Simulation summary

Calculations on the (110) surface of VO2 (Cmcm) (9.3 Å film) with WC yield a net moment of 0.33 μB per atom.
Calculations on Ba2Pd4AuSn3 (P-4m2) with r2SCAN+SOC (remark: doubtful: it includes the strain energy of another functional's geometry) yield an energy of formation of -0.69 eV per atom.